Simulation summary

InGaTe2, sheet, two layers, parallel, Te over a hollow
functional: HSE06@PBE
remark: doubtful
ionization energy: 5.06 eV

MoSTe, nanosheet, 2L, θ = 180°, Te atop S
functional: DFT (LDA)
remark: doubtful
ionization energy: 6.07 eV